Computed values

formula & space group & system & method & remark & result \\
\hline
B-Nb2O5 & - & W interstitial defect & DD-RSH-CAM & a lower state may be missing; a further charge may be stable; the guest may have taken a host atom's site; this method missed its lab check & maximum stable charge state 6 e \\
interstitial O in a non-crystalline In-Ga-Zn mixed oxide (In:Ga:Zn = 1:1:2 by moles of metal) & - & site hosting a peroxide anion at net defect charge 0, cation–O distances 1.89 and 1.97 Å (both Ga) for one atom, 2.10 Å (Zn) and 2.14 Å (In) for the other & DD-PBE0 & a learned potential made the glass; not checked against measurements, and a related check on crystals missed; a single hole may be bound too weakly; one site in one model; includes a lasting rearrangement of the glass; a lower form of another sort isn't counted & correlation energy U -0.99 eV \\
2H-WS2 & - & defect pair of a C-for-S substitution and a C-for-S substitution, 2H polytype, at the measured lattice, charge 0, D3h symmetry, local vibrational mode: the 3rd highest of 5, shared by the defect's C and C, 2-fold degenerate & RPBE & - & harmonic frequency 663 1/cm \\
gas-phase ligand exchange between MoO2I2 and SiCl4 to form MoO2ClI and SiCl3I & - & - & ωB97X-D3(BJ) & - & S(TS) − S(separated reactants) at 298 K and 1 bar on the singlet spin surface -174.5 J/(mol K); zero-point energy of the singlet transition state relative to the separated reactants 1.2 kJ mol⁻¹ \\
alpha-cristobalite SiO2 (101) surface carrying 4.9 × 10¹⁴ single silanols/cm² & - & band of the O-H stretch of weakly hydrogen-bonded OH bonded to Si (one mode per cell) at the reacting site before the step O-MoCl4* + H2S → O-MoCl3(SH)* + HCl (earlier: MoCl5 binds at O-H and loses Cl as HCl), 1.6 nm² surface cell & r²SCAN+rVV10 & such values missed their lab check in r2SCAN+rVV10; rough for a hydrogen-bonded group & anharmonicity-corrected wavenumber (Morse model) 3497 1/cm \\
interstitial O near the interface of amorphous Al2O3 on bixbyite In2O3(001) & - & 2.7 Å into the amorphous Al2O3 from interface 2, bonded to 1 Al + 1 In + 1 O at charge +2, bonded to 3 Al at charge -2 & HISS & one site in one model; the defect moves or rebonds away from this site; not converged with the cell's size; its depth differs with its charge; the same calculation in HSE06 missed its lab check & U_eff (q = -1) -0.34 eV \\
clean hexagonal La2O3(0001) & - & intact adsorbed SiMe3Cl, surface concentration Γ = 0.83 nm⁻² & r²SCAN on r²SCAN+rVV10 geometries & at best metastable, as a reacted form is lower & change in vacuum level on adsorption (after minus before) -0.38 eV \\
S at the symmetric tilt GB in hcp Ru with boundary plane (11-22) and tilt axis [1-100] & - & substitutional at Ru site, 1.06 solute atoms/nm² & PBEsol + Landauer transport & the same calculation in r2SCAN missed its lab check on pure metals' clean boundaries; may not be converged & change in specific resistance relative to the clean grain boundary 0.090 fΩ m²; ASR (area-specific resistance) 0.484 fΩ m²; average probability of electron reflection 44.7 %; area-normalised Landauer conductance, G/A 0.9244 ×10¹⁵ S/m² \\
monoclinic HfO2(-111) hydroxylated to 2.3 terminal OH/nm² and 2.3 bridging OH/nm² & - & reaction O-H* + SnBr4 → O-SnBr3* + HBr (first ligand exchange), cell area 1.31 nm² & transition-state theory on rev-vdW-DF2//r²SCAN+rVV10 & r2SCAN+rVV10 missed its lab check on barriers; a lower path may exist; the products lie above the transition state & log10 of the barrier-crossing rate in s⁻¹ per vacant site from the gas phase at 300 °C and 1 Torr 3.2; log10 of the barrier-crossing rate in s⁻¹ per vacant site from the gas phase at 400 °C and 1 Torr 2.8; log10 of k in s⁻¹ for the step from an intermediate over the barrier at 100 °C 0.5; log10 of k in s⁻¹ for the step from an intermediate over the barrier at 200 °C 3.1; log10 of k in s⁻¹ for the step from an intermediate over the barrier at 300 °C 4.9; log10 of k in s⁻¹ for the step from an intermediate over the barrier at 400 °C 6.1 \\
substitutional chlorine impurity (Cl_O) in an amorphous oxide of Ga and Zn in the atomic ratio 5:1 & - & - & HSE06 (relaxed in HSE06) & a learned potential made the glass; not checked against measurements; a lower hop is often missed; one hop doesn't show how mobile it is & standard deviation over sites of the lowest single-hop barrier for Cl migration, charge +1 1.00 eV \\
bare Ge(100) slab with p(2×2) dimer buckling & - & C atom (in C8H13Pt; bonded to H, 2 C and Pt; one of 4 alike) of reacted Pt(MeCp)Me3 (split into C8H13Pt (on Ge) and CH3 (on Ge)), surface concentration Γ = 0.78 nm⁻² & r²SCAN ΔSCF on r²SCAN+rVV10 geometries & its lab check passed, but had no case like this; other products may be lower & C 1s core-level binding energy (CLBE, from the surface's pre-adsorption vacuum level, aligned to one measured peak) 289.38 eV \\
CuAu-I ordered InGaAs2 & P-4m2 & Ir on Ga's site, an ordered alloy, in its lowest form at each charge & HSE06 & not checked against measurements & min eig(Pij), elastic dipole tensor, q = +2, EF − E_VBM = 0 (positive for expansion) -3.0 eV; middle of the three eigenvalues of the elastic dipole P, charge state q = +2, Fermi level pinned at the VBM, P > 0 for expansion 1.8 eV; largest principal elastic dipole component, q = +2, Fermi level referenced to and set at the VBM (positive sign for lattice dilation) 1.8 eV \\